Computed values

crystal & space group & method & remark & energy of mixing from Hf2TaSe3Te3 and Hf2NbSe3Te3 in the Cm structure [meV/atom] \\
\hline
Hf4TaNbSe6Te6 & P1 & HISS & doubtful: it includes the strain energy of another functional's geometry & -1.237 \\